We ran vdW-DF-C09 on Pt substituting for Zn in zinc-blende ZnS (F-43m) (1 in 16) (remark: doubtful: it includes the strain energy of another functional's geometry) and found that its substitution energy is 3.30 eV.
When a Si substitutional on As (site 3 of 5) in Ga<sub>2</sub>In<sub>4</sub>PAs<sub>5</sub> (Pmm2) (on 1 of 10 sublattice sites) is calculated with r²SCAN+SOC (remark: doubtful: it includes the strain energy of another functional's geometry), the substitution energy is 1.70 eV.
We ran revTPSS on a Sn substitutional on Sb in CdSb<sub>2</sub>O<sub>6</sub> (P-31m) (on 1 of 6 sublattice sites) and found that its substitution energy is 1.49 eV.
When a Pb substitutional on Si (site 5 of 5) in Sn<sub>3</sub>Si<sub>5</sub>C<sub>6</sub>Ge<sub>2</sub> (P1) (on 1 of 10 sublattice sites) is calculated with r²SCAN+SOC (remark: doubtful: it includes the strain energy of another functional's geometry), the substitution energy is 1.23 eV.
When a Fe substitutional on vanadium in VZr<sub>2</sub>CN<sub>2</sub> (P3m1) (on 1 of 4 sublattice sites) is calculated with MACE-MPA-0 (machine-learned potential), the substitution energy is 1.86 eV.
When a Ga substitutional on B (9-fold site) in Nb<sub>2</sub>HfB<sub>4</sub> (Immm) (on 1 of 20 sublattice sites) is calculated with DFT (PBEsol), the substitution energy is 2.42 eV.
When a Mg substitutional on Si (site 2 of 7) in Si<sub>7</sub>C (Pm) (on 1 of 28 sublattice sites) is calculated with SevenNet-0 (machine-learned potential), the substitution energy is 0.59 eV.
When a Cd substitutional on Ga (site 1 of 3) in Ga<sub>4</sub>AuPd<sub>3</sub>Sr<sub>2</sub> (P-4m2) (on 1 of 16 sublattice sites) is calculated with N12 (remark: doubtful: it includes the strain energy of another functional's geometry), the substitution energy is 0.60 eV.
We ran PET-MAD-S 1.6 (machine-learned potential) on an I substitutional on Te (next to 3 K, 1 Sc and 2 Y) in ScYK<sub>2</sub>Te<sub>4</sub> (P2/m) (on 1 of 16 sublattice sites) and found that its substitution energy is 0.02 eV.
When an Y substitutional on Sr in Zn<sub>2</sub>IrSr (R3m) (on 1 of 8 sublattice sites) is calculated with vdW-DF-C09 (remark: doubtful: it includes the strain energy of another functional's geometry), the substitution energy is -0.36 eV.
We ran r²SCAN+SOC on a Pd substitutional on Pt (4-fold site) in Pt<sub>3</sub>FeY<sub>2</sub>Ge<sub>4</sub> (P-4m2) (on 1 of 12 sublattice sites) and found that its substitution energy is 0.44 eV.
When Ta substituting for Y in Y2Pt3Cu (P63/mmc) (1 in 12) is calculated with PET-OMat-S (machine-learned potential), the substitution energy is 2.41 eV.